Formula  Space group  Method  Density of states within about 0.2 eV of the Fermi level [states/eV per atom]  Mean Fermi velocity [10⁵ m/s]
TaNi3  Pm-3m  DFT-PBEsol  1.950  1.402